DFT results

Q: What does DFT (PBE) give for a neutral Al-on-Ga antisite (next to 4 As) in rhombohedral Al₂As₃Ga₂Sb in R3m, No. 160 (32-site supercell, all Δμ = 0 relative to the elemental phases) (remark: doubtful)?
A: The formation enthalpy is -0.26 eV.

Task: estimate the DFT (PBEsol) result for Cl on the Te site in a sheet of HfS₂Te (25% Cl doping) (remark: doubtful).
Answer: work function φ 5.14 eV

Q: What does revPBE give for a (110) slab of Al₂Cu (ca. 12 Å thick, outermost aluminum exchanged for indium)?
A: The calculated electronic band gap is 0.00 eV.

Task: estimate the DFT (PBE) result for a neutral I vacancy (4-fold site) in orthorhombic CsCu₂I₃ in Cmcm, No. 63 (24-atom supercell).
Answer: mean outward NN displacement Δr around the defect -0.173 Å and maximum change in position of a host atom 0.497 Å